Calculated properties

## AlMe3 adsorbed on hydroxylated monoclinic HfO2(-111), with 2.3 terminal OH, 2.3 bridging OH and 2.3 H2O per nm², molecular adsorption, coverage 0.76 nm⁻²
RPA+rSE@PBEsol//r2SCAN+rVV10 results
remark: not checked against measurements; counts from the monomer, though the vapour can be largely dimers; a bond of the surface opens
adsorption energy (negative if bound): -1.54 eV

## H2SO4-mediated Si–N bond cleavage in the SiF3-NHSiH3 cluster model of SiN_x in water, 3 extra explicit H2O, [preassociated etchant] = 1 M, associative mechanism
ωB97M-V/C-PCM//B3LYP-D4 results
remark: this method missed its lab check
reactant-complex free energy at 25 °C, referenced to the free reactants: 31.4 kJ/mol
G(TS1) − G(separated reactants) for Si–O formation at 25 °C: 41.2 kJ/mol
free energy of intermediate 1 (adduct) at 25 °C with respect to the separated reactants: 32.1 kJ/mol
Gibbs free energy change from the isolated reactants to the second transition state (hydrogen transfer) at 25 °C: 30.7 kJ/mol
ΔG of the second intermediate vs. separated reactants (adduct, 25 °C): 1.5 kJ/mol
relative free energy of the product complex (PC) at 25 °C, with the sum of the isolated reactants set to zero: -36.2 kJ/mol

## diffusion of the Mo vacancy along the coincidence interface of tetragonal MoSi2(110) with bcc Ta(110), near-coincidence match 3:7, rotated through 24.7°, Ta layer strained in plane by 1.4% and -3.1%
GGA-PBEsol results
remark: the same calculation in r2SCAN missed its lab check; an idealized interface
ΔE_m ([-111]): 3.70 eV
E_m in the plane, perpendicular to [-111]: 3.79 eV
minimum migration barrier over directions, relative to the bulk value: -1.92 eV
migration barrier in the easiest direction minus the bulk's, plus the segregation energy: -2.95 eV

## single Cu adatom on W(110) with Ge in a quarter of its top layer
GGA-PBEsol results
remark: the same calculation in r2SCAN+rVV10 missed its lab check on metal adatoms; the added element's arrangement is assumed
adsorption energy relative to the free atom (negative = bound): -3.634 eV

## gaseous Mo(CO)4(NMe3)⁻, doublet, anion of: tetracarbonyl(trimethylamine)molybdenum
ωB97X-D3(BJ) results
max Hirshfeld ρ_spin on one CO ligand: 0.28
Hirshfeld spin population on the trimethylamine ligand: 0.08

## the reaction Ru(CH3C(CH)C(CH2)CH3)(CO)3* → Ru(CO)3* + CH3C(CH)C(CH2)CH3* on Ru/Si-terminated CsCl-type RuSi(110)
optB88-vdW//rev-vdW-DF2 results
remark: the same calculation in rev-vdW-DF2 missed its lab check; the barrier may be too low, as DFT didn't follow the whole path
energy barrier for the surface reaction from the adsorbed initial state: 0.38 eV

## perovskite SrTiO3:Bi,Li (1 Bi_Sr + 1 Li_Sr per 4 f.u.), lowest in energy of the configurations tested, no applied stress, space group Pm, referred to pseudocubic axes a ≤ b ≤ c
r2SCAN+rVV10 results
remark: not checked against measurements
cell length a: 3.836 Å
lattice parameter b: 3.866 Å
c: 3.970 Å
volume per formula unit: 58.87 Å³
mean metal–anion–metal bridging angle between octahedra: 159.0 deg
largest cell-angle deviation Δθ_max from 90°: 1.2 deg

## Ta(NH2)Cl5 on N-terminated ε-TaN(10-11)
r2SCAN+rVV10//rev-vdW-DF2 results
remark: the same calculation in rev-vdW-DF2 missed its lab check; some starts fell apart, so it may be short-lived
E_f (vs. Ta(s), HCl(g), NH3(g), H2(g)): -8.17 eV

## O_i in a-Ga-Zn-O (Ga:Zn = 1:1), relative to (1/2)O2 with E_F at the CB minimum, site whose relaxed q = 0 state is a peroxy group, bonds in Å: first O to Ga 1.88 and Zn 1.99, second O to Zn 1.98 and 1.98
HSE06 (relaxed in HSE06) results
remark: a learned potential made the glass; not checked against measurements, and a related check on crystals missed; one site in one model
formation energy in charge state 0: 1.00 eV
formation energy in charge state -1: 0.35 eV
formation energy in charge state -2: -1.01 eV

## formation of the CO⁺ fragment ion via e⁻ + Pt(CO) → Pt + CO⁺ + 2e⁻ in the gas phase
B2GP-PLYP-D3(BJ)//ωB97X-D3(BJ) results
remark: not checked against measurements; includes a large, rough spin-orbit shift; a ground state's spin is unsure
0 K thermochemical limit for the reaction: 17.07 eV

## low-density amorphous InGaZnO4 (5.53 g/cm³), Ga atom (bonded to 4 O; to 5 O without the defect; 2.57 Å from the defect) at an O vacancy (charge 0; the missing O was bonded to 2 Ga and 2 Zn; nearest metals Ga at 1.2 Å, Zn at 1.8 Å, Zn at 1.9 Å, Ga at 2.6 Å and Ga at 2.9 Å)
r²SCAN results
remark: not checked against measurements; a learned potential made the glass; with the core hole its sign may differ
initial-state Ga 1s core-level binding energy shift relative to the Ga average in the defect-free film: 0.23 eV
initial-state Ga 1s core-level shift (CLS) from the same atom's binding energy in the pristine structure: 0.24 eV

## AlIn3As4 (space group P-43m), Ru on the In site, atomically ordered alloy
r2SCAN+rVV10 with HSE06 band edges results
remark: a further charge may be stable
highest stable charge state: 1 e
lower limit of the stable charge states: 0.00 e